DFT results

Formula  Symmetry  System  Theory  Remark  Result
Ta₈Al  I4/mmm, no. 139  biaxially strained by -0.5% in the (001) plane  EAM (force field)  without LO-TO splitting  highest optical phonon frequency at Γ 244 1/cm
NiBiTe  Pmn2₁, no. 31  -  r2SCAN  without LO-TO splitting  highest optical phonon frequency at Γ 199 1/cm
Zr3TeS3Se2  Cm  -  LDA  -  V/N 23.6 Å^3/atom
Ba₃FeBi₂O₉  P3̄m1, no. 164  -  HSE06  -  lowest ω_opt(Γ) (< 0 if imaginary) 68.42 1/cm
Cd3Zn4S7  R3m  -  PBEsol  -  theoretical energy band gap 1.27 eV
RbLuS2  P63/mmc  -  PBEsol  -  static dielectric constant 12.0
Ag₂Au  I4/mmm, no. 139  biaxially strained by +2% in the (001) plane  r2SCAN  -  V/N 17.5 Å^3/atom
TiW2C2  Immm  -  SevenNet-l3i5 (machine-learned potential)  -  ΔE_f -0.35 eV per atom
AcSCl  F4̄3m, no. 216  -  BEEF-vdW  -  theoretical E_g^dir 3.884 eV
Rh₂GaGe  Fm3̄m, no. 225  -  PBEsol  -  DOS within ~0.2 eV of E_F 0.926 states/eV per atom; Fermi velocity averaged over the Fermi surface 2.801 10⁵ m/s; elastic stiffness c11 178.2 GPa; elastic stiffness c12 218.0 GPa; elastic stiffness c44 49.59 GPa
KHg₂InSe₄  I222, no. 23  shear strain of +1.5% between the [100] and [010] directions  r2SCAN  without LO-TO splitting  highest optical phonon frequency at Γ 241 1/cm
In₅N₂PSb₂  Imm2, no. 44  -  HSE06  -  ΔE_f 0.12 eV per atom
Ge₂Sn  Imm2, no. 44  -  TM  -  DOS within ~0.2 eV of E_F 0.027 states/eV per atom
HfNi₄Cu  F4̄3m, no. 216  -  MACE-MPA-0 (machine-learned potential)  -  bulk modulus B 190 GPa
Bi₂Sb₂S₃Te₃  R3̄m, no. 166  -  rVV10  -  Voigt–Reuss–Hill shear modulus 21.37 GPa; isotropic Young's modulus in the Voigt–Reuss–Hill (VRH) scheme 54.01 GPa; elastic stiffness c11 81.09 GPa; elastic stiffness c12 25.51 GPa; elastic stiffness c13 24.90 GPa; elastic stiffness c33 44.22 GPa
Ca2NI  P63/mmc  +1% biaxial strain in the (10-10) plane  HSE06  -  theoretical energy band gap 3.41 eV